DFT results

At the rev-vdW-DF2 level, Al3Ga5Se7Te (space group P3m1) ((0001) in-plane biaxial strain of -1.5%) shows an average electron effective mass of 0.47 m0.

According to GLLB-SC, α-quartz O2Si (remark: doubtful: the differences between the cells may be largely numerical noise or rounding) has an average electron effective mass of 0.55 m0. In experiments on O2Si (amorphous), the electron mass is 0.5 m_e (film, tunnelling effective mass, thermally grown thin oxide, Fowler-Nordheim tunnelling).

According to r2SCAN, Al5As7Ga3P (space group Pm) (+0.8% [001] uniaxial strain) has an average electron effective mass of 0.16 m0.

According to r2SCAN, AgBiCuK4Sb (space group Cm) (+0.5% [001] uniaxial strain) has an average electron effective mass of 0.33 m0.

At the r2SCAN+rVV10 level, Cl2NbP2Tl3 (space group Fmm2) shows an average electron effective mass of 0.67 m0.

At the optB88-vdW level, LuO3Sb (space group R3m) shows an average electron effective mass of 0.69 m0.

At the PBEsol level, hemusite (Cu6MoS8Sn) (under an applied pressure of 4 GPa) shows an average electron effective mass of 0.17 m0.

At the vdW-DF-cx level, MgZn5O6 (magnesium zinc oxide) (space group C222) ((010) in-plane biaxial strain of +1.6%) shows an average electron effective mass of 0.19 m0.

According to r2SCAN, sinoite (N2OSi2) has an average electron effective mass of 0.46 m0.

At the r2SCAN level, NaCuMnSe2 (space group Cm) shows an average electron effective mass of 0.21 m0.

According to r2SCAN, Al4As5In2Sb (space group P3m1) (lattice fixed to that of In2Al4P5Sb) has an average electron effective mass of 0.34 m0.

At the GLLB-SC level, zinc-blende BeSe (space group F-43m) (-2% biaxial strain in the (111) plane) shows an average electron effective mass of 0.35 m0.

According to PBEsol, CeNF (space group R-3m) (on the lattice of ThNF) (remark: doubtful) has an average electron effective mass of 6.29 m0.

At the PBEsol+D3(BJ) level, Cl8I3Sb (space group P-1) shows an average electron effective mass of 1.88 m0.

According to WC, alpha-NbO2 (space group I4_1/a) has an average electron effective mass of 3.49 m0. Experimentally, NbO2 (I41/a) has an electron mass of 13 m_e.

At the r2SCAN level, Mg2CdZnTe4 (space group Cm) shows an average electron effective mass of 0.14 m0.